At the DFT (PBEsol) level, the [1$\bar{1}$1] step on the (110) surface of Mo (molybdenum) in Im$\bar{3}$m (no reconstruction, monolayer-high) (remark: not checked against measurements; not resolved from the numerical error) shows an inverse-square step repulsion constant A (A/w² contribution to the step energy per length at separation w) of -49 meV Å.